## ordered In0.5Ga0.5AlO3 (R3), -3% [11-20] uniaxial strain
PBE results
atomic volume: 10 Å3/atom

## Sr2SnZrO6 (Fm-3m)
SCAN results
atomic volume: 14 Å3/atom

## ordered Al0.75In0.25P (P-43m), P-42m-ordered
AM05 results
total-energy difference E − E(ordered P-43m): 0.000 meV per atom

## SrCaCu2Se4 (P4/mmm), -2.25% biaxial strain in the (100) plane
revTPSS results
density of states within about 0.2 eV of the Fermi energy: 0.310 states/eV per atom

## Ti2SiSn (Pmmm)
PBEsol results
density of states within about 0.2 eV of the Fermi energy: 0.658 states/eV per atom

## RuPdGe2 (Pmn2_1), (100) in-plane biaxial strain of +0.75%
r2SCAN results
atomic volume: 15 Å3/atom

## NbMoSe2Te2, 2D sheet, -1.5% in-plane biaxial strain
PBEsol results
density of states within about 0.2 eV of the Fermi energy: 0.453 states/eV per atom
ΔE vs. the undeformed cell: 3.157 meV per atom
avg. in-plane σ2D (tension > 0): -0.781 N/m

## Mn4SSeTe2 (R3m)
MACE-MPA-0 (machine-learned potential) results
elastic tensor component C44: 11.93 GPa
Voigt-Reuss-Hill Poisson ratio ν_VRH: 0.322
longitudinal wave speed cL in a polycrystal: 3.639 km/s
aggregate shear-wave velocity VS: 1.863 km/s
Debye temperature (elastic): 203.0 K

## ordered InP0.5As0.5 (P3m1), (0001) in-plane biaxial strain of +3%
r2SCAN results
atomic volume: 28 Å3/atom

## antimony telluride, 2D sheet, -3% in-plane biaxial strain
PBE+D3(BJ) results
calculated smallest direct gap: 0.967 eV

## ordered Hf0.25Ti0.75O2 (C222), (001) in-plane biaxial strain of -2%
PET-OMat-S (machine-learned potential) results
atomic volume: 12 Å3/atom

## InGa5As6 (Pmm2), +2.25% shear deformation between [001] and [100]
HSE06@PBE results
calculated band gap: 0.9 eV

## ordered In0.75Ga0.25Te0.25Se0.75 (P3m1), -1% [0001] uniaxial strain
PBE+D3(BJ) results
remark: doubtful: the gap is so narrow that the bands may be inverted
hole eff. mass (directional harmonic avg.): 0.087 m_e

## ordered PtNiGe0.5Si1.5 (Pm), (010) in-plane biaxial strain of +1%
PBE results
longest Si bond length in the first coordination shell: 2.723 Å
out-of-plane strain ε⊥ for the (010) orientation: -1.210 %

## Sn4S5Te3 (Cm)
PBEsol results
calculated band gap: 0.0 eV

## bcc Fe (Im-3m)
CHGNet 0.3.0 (machine-learned potential) results
isotropic shear modulus μ (Hill approximation): 25.62 GPa
VRH Young's modulus: 71.29 GPa
elastic tensor component C11: 111.3 GPa
elastic tensor component C12: 108.3 GPa
elastic tensor component C44: 78.41 GPa
Voigt-Reuss-Hill Poisson ratio ν_VRH: 0.391
observed: shear modulus 81.6 GPa (293 K, soft), Young's modulus 197 GPa (refined iron), C11 226 GPa (α, 298 K), C12 138.1 GPa (extrapolated to 0 K, ultrasonic), C44 116.5 GPa (single crystal, 298 K, adiabatic), Poisson's ratio 0.29 (α, 298 K)